First-principles data

| formula | space group | case | method | remark | result |
|---|---|---|---|---|---|
| Y2SrO4 | Cmcm | small electron polaron | r2SCAN | no self-trapped carrier was found | trapping energy 0.00 eV |
| BeZn2O3 | Imm2 | Va_Zn | r²SCAN with HSE06 band edges | - | transition level above valence band (-1/-2) 1.76 eV; transition level below conduction band (-1/-2) 1.81 eV |
| Mg2Si2As3P | C2 | Va_As, 2a site (0, 0.7, 0), most favorable growth conditions for the defect | r²SCAN with HSE06 band edges | - | formation energy with Fermi level at valence band top (charge +3) 1.76 eV; formation energy with Fermi level at valence band top (charge +2) 1.93 eV; formation energy with Fermi level at valence band top (charge +1) 2.14 eV; formation energy with Fermi level at valence band top (charge 0) 2.85 eV; formation energy with Fermi level at valence band top (charge -1) 3.84 eV |
| V2O5 | Pnma | Si on V's site, site 4c at 0.07 0.25 0.11 | HSE06 | - | transition level above valence band (0/-1) 2.08 eV; transition level below conduction band (0/-1) 1.48 eV |
| SrBe2N2 | I4/mcm | C on N's site | r²SCAN with HSE06 band edges | - | emission width at 300 K (hole capture at charge -1) 0.59 eV |
| BiSb3Te6(0001) slab | R3m | outermost layer Te, subsurface Sb, Te, Sb, Te, Te and Sb, from the bulk band edges | HSE06 | - | ionization energy 4.83 eV |
| ScY3O6 | Cmc2_1 | N_O, 4a position with (x, y, z) = (0, 0.48, 0.83) | r²SCAN with HSE06 band edges | - | transition level above valence band (+3/+2) 0.57 eV; transition level below conduction band (+3/+2) 4.82 eV; transition level above valence band (+2/+1) 1.11 eV; transition level below conduction band (+2/+1) 4.29 eV; transition level above valence band (+1/0) 1.35 eV; transition level below conduction band (+1/0) 4.04 eV |
| ordered Mg0.5Cd0.5O | R-3m | Mn_Mg, in the growth environment that most promotes this defect | r²SCAN with HSE06 band edges | - | formation energy with Fermi level in mid gap -1.47 eV |
| Ba3Te2O9 | P6_3/mmc | - | r2SCAN | - | energy above hull 0.0 meV/atom; cohesive energy 4.74 eV/atom; density 6.27 g/cm³; formation energy with spin-orbit coupling -2.147 eV/atom |
| monoclinic Ga2O3 | - | Al_Ga–S_O | r2SCAN | - | binding energy (positive if they attract) (Al_Ga(0) + S_O(+2) → Al_Ga–S_O(+2)) -0.12 eV; binding energy (positive if they attract) (Al_Ga(0) + S_O(0) → Al_Ga–S_O(0)) -0.20 eV |
| TiMn2S6(0001) slab | P-3m1 | outermost layer S, subsurface Mn, S and S, from the bulk band edges | r²SCAN+rVV10 | - | electron affinity 5.80 eV |
| Nb3B3C | Cmcm | Va_Nb^{0}, 4c site (0, 0.05, 0.25), under Nb-rich conditions | r2SCAN | - | defect formation energy 3.28 eV |